Calculated properties

Compound; Symmetry; Case; Method; Result
Zn3CrSe4; P-43m; spins alternating (001) planes; r2SCAN meta-GGA; "mean density of states in a window of roughly ±0.4 eV centred on EF 0.488 states/eV per atom; maximum site-projected spin moment 3.616 μB"
BiVSe4; Pnna; -; DFT (PBEsol); net magnetization 0.02 μ_B/atom